First-principles data

We ran r2SCAN+U on LiVO<sub>6</sub>S (space group Pna2<sub>1</sub>, orthorhombic) and found that its total magnetic moment per atom is 0.00 μB/atom.